{"compound": "monoclinic Cu5Au2Zn2 intermetallic", "space_group": "C2", "method": "r2SCAN meta-GGA", "electronic DOS at the Fermi energy [per eV per atom]": 0.26}
{"compound": "hexagonal DyMg2Cu9 intermetallic", "space_group": "P6_3/mmc", "method": "r2SCAN meta-GGA", "electronic DOS at the Fermi energy [per eV per atom]": 0.37}
{"compound": "orthorhombic Sr4Pd3Ag intermetallic", "space_group": "Pmm2", "method": "r2SCAN meta-GGA", "electronic DOS at the Fermi energy [per eV per atom]": 0.35}
{"compound": "tetragonal Sc2HfPt2 intermetallic", "space_group": "P4/mbm", "method": "r2SCAN meta-GGA", "electronic DOS at the Fermi energy [per eV per atom]": 0.87}